Calculated properties

Mo native oxide, modeled as a-MoO3 with 4.1 OH/nm², reaction [C5H5N]* + Ru(tmm)(CO)3 → [C5H5N]Ru(tmm)(CO)2* + CO (Ru(tmm)(CO)3 = tricarbonyl(trimethylenemethane)ruthenium) at a full inhibitor layer of pyridine (bound by pyridine → C5H4N* + H*; 2.0 per nm²), 1.46 nm² supercell by HSE06-D3(BJ)//r2SCAN+rVV10 (remark: not checked against measurements; a structure isn't fully relaxed; one patch of a glass that a learned potential made) -> ΔEr for forming the adsorbed products from the non-interacting reactants 0.97 eV
(001)-oriented monoclinic HfO2 with an aminated surface of 3.8 NH2 bridges and 3.8 OH bridges per nm², reaction C4H9S* → C4H8 + S* + H* at a full inhibitor layer of butanethiol (bound by BuSH + NH2* → C4H9S* + NH3; 3.8 per nm²), 1.06 nm² supercell by rev-vdW-DF2//r2SCAN+rVV10 (remark: r2SCAN+rVV10 missed its lab check on layers' densities and losses; other bonds change too; the slab has a lower form) -> heat of reaction at the DFT energy level (ΔE), to adsorbed products 1.68 eV, ΔE_rxn (separated products) 2.10 eV, energy required to desorb the gaseous product 0.42 eV
clean Co(0001), reaction HfCl4 → HfCl3* + Cl* at a full inhibitor layer of trimethoxy(propyl)silane (bound by Si(nPr)(OMe)3 → SiC6H15O3* + ½ H2; 1.4 per nm²), 1.47 nm² supercell by rev-vdW-DF2//r2SCAN+rVV10 (remark: not checked against measurements) -> ΔEr for forming the adsorbed products from the non-interacting reactants -1.41 eV
clean Ru(0001), reaction RuO4 → RuO3* + O* at a full inhibitor layer of 1-octanethiol (bound by OctSH → C8H17S* + ½ H2; 5.7 per nm²), less one molecule per cell,, 1.57 nm² supercell by optB88-vdW//r2SCAN+rVV10 (remark: not checked against measurements; the reference layer relaxed to a lower form) -> ΔEr for forming the adsorbed products from the non-interacting reactants -3.93 eV
H–Si(110) (every top-layer Si singly H-terminated), reaction MoCl5 → MoCl5* (in which the surface's Si-Si bond parts), 1.25 nm² supercell by optB88-vdW//r2SCAN+rVV10 (remark: not checked against measurements) -> ΔEr for forming the adsorbed products from the non-interacting reactants 0.07 eV
clean TiN(100) surface, reaction [C6H6N]* + Si2Cl6 → Cl* + [C6H6N]Si(SiCl3)Cl2 at a full inhibitor layer of aniline (bound by aniline → C6H6N* + ½ H2; 4.5 per nm²), 1.78 nm² supercell by optB88-vdW//r2SCAN+rVV10 (remark: not checked against measurements; other bonds change too) -> reaction energy from the separated reactants to the separated products 0.36 eV
amorphous SiO2 surface with an OH density of 4.1 nm⁻², reaction O-H* + Ru(tmm)(CO)3 → O-Ru(CO)3(tmm·H)* (Ru(tmm)(CO)3 = tricarbonyl(trimethylenemethane)ruthenium) at a full inhibitor layer of octylphosphonic acid (bound by OctPO3H2 + OH* → PC8H18O3* + H2O; 4.1 per nm²), less one molecule per cell,, 1.45 nm² supercell by r2SCAN+rVV10 (remark: not checked against measurements; one patch of a glass that a learned potential made; the reference layer relaxed to a lower form; the slab has a lower form) -> ΔEr for forming the adsorbed products from the non-interacting reactants 0.82 eV
H-terminated Si0.5Ge0.5(100)-(2×1) (one H per dimer atom), reaction Si-H* + RuCp2 → Si-Ru(C5H5)* + CpH (with further changes of bonds; RuCp2 = bis(cyclopentadienyl)ruthenium), 1.22 nm² supercell by rev-vdW-DF2//r2SCAN+rVV10 (remark: not checked against measurements; one random arrangement of the alloy; other bonds change too) -> reaction energy from the separated reactants to the separated products 0.25 eV
clean W(110), reaction CHO2* + H2 → HCOOH + H* at a full inhibitor layer of HCOOH (bound by HCOOH → CHO2* + ½ H2; 7.4 per nm²), 1.48 nm² supercell by r2SCAN+rVV10 (remark: this method missed its lab check on layers' densities and losses) -> ΔEr for forming the adsorbed products from the non-interacting reactants 0.76 eV, reaction energy from the separated reactants to the separated products 1.90 eV, energy required to desorb the gaseous product 1.13 eV
W native oxide, modeled as a-WO3 with 4.1 OH/nm², reaction Mo(MeCp)(CO)2(NO) → Mo(CO)2(NO)* + MeCp* (Mo(MeCp)(CO)2(NO) = dicarbonyl(methylcyclopentadienyl)(nitrosyl)molybdenum), 1.46 nm² supercell by HSE06-D3(BJ)//r2SCAN+rVV10 (remark: not checked against measurements; one patch of a glass that a learned potential made) -> ΔEr for forming the adsorbed products from the non-interacting reactants 0.38 eV
hydroxylated w-ZnO(0001) with 5.6 bridging OH nm⁻², reaction O-[C3H9Si]* + Hf(NMe2)4 → O-Hf(NMe2)3* + [C3H9Si]NMe2 (Hf(NMe2)4 = tetrakis(dimethylamido)hafnium) at a full inhibitor layer of (dimethylamino)trimethylsilane (bound by SiMe3(NMe2) + H* → SiC3H9* + C2H7N; 2.8 per nm²), less one molecule per cell,, 1.44 nm² supercell by rev-vdW-DF2//r2SCAN+rVV10 (remark: not checked against measurements; the polar slab has an unscreened field) -> ΔEr for forming the adsorbed products from the non-interacting reactants -0.16 eV, reaction energy from the separated reactants to the separated products -1.12 eV
clean Cu(100), reaction MoCl5 → MoCl5* (between the inhibitors) at a full inhibitor layer of butanethiol (bound by BuSH → C4H9S* + ½ H2; 5.9 per nm²), less one molecule per cell,, 1.01 nm² supercell by rev-vdW-DF2//r2SCAN+rVV10 (remark: not checked against measurements; the inhibitors move aside, over an unknown barrier; the reference layer relaxed to a lower form) -> ΔEr for forming the adsorbed products from the non-interacting reactants -1.67 eV
bare amorphous Al2O3, reaction Ru(tmm)(CO)3 → Ru(tmm)(CO)2* + CO (Ru(tmm)(CO)3 = tricarbonyl(trimethylenemethane)ruthenium) at a full inhibitor layer of (dimethylamino)trimethylsilane (bound by SiMe3(NMe2) → SiC4H12N* + CH3*; 0.9 per nm²), 1.11 nm² cell by ωB97M-V//r2SCAN+rVV10 (remark: not checked against measurements; one patch of a glass that a learned potential made) -> ΔEr for forming the adsorbed products from the non-interacting reactants 0.22 eV
bare Mo(110), reaction MoF6 → MoF5* + F* at a full inhibitor layer of butanethiol (bound by BuSH → C4H9S* + ½ H2; 5.9 per nm²), 1.54 nm² cell by optB88-vdW//r2SCAN+rVV10 (remark: not checked against measurements; the inhibitors move aside, over an unknown barrier) -> ΔEr for forming the adsorbed products from the non-interacting reactants -0.84 eV
AlN(0001), with NH2 on three in four of the top Al atoms and NH3 on the rest, carrying the product of RuCpEt(CO)2 → Ru(C5H5)Et(CO)* + CO, reaction Ru(C5H5)Et(CO)* + H2 → RuH(C5H5)(CO)* + C2H6, 1.00 nm² supercell by HSE06-D3(BJ)//r2SCAN+rVV10 (remark: not checked against measurements; other bonds change too; the gaseous product is hardly bound there; the polar slab has an unscreened field; the precursor's own reaction is doubtful) -> ΔEr for forming the adsorbed products from the non-interacting reactants -0.70 eV